Computed values

* surface reaction CH$_2$OH_ads → HCHO_ads + H_ads on single-crystal Ru(0001): harmonic transition-state theory on RPBE//rev-vdW-DF2 base-10 logarithm of the forward reaction rate constant in s⁻¹ at 200 °C 7.3, base-10 logarithm of the forward reaction rate constant in s⁻¹ at 300 °C 8.4, base-10 logarithm of the forward reaction rate constant in s⁻¹ at 400 °C 9.1, common logarithm of the rate constant of the back reaction in s⁻¹ per site, at 300 °C and unit coverages 4.0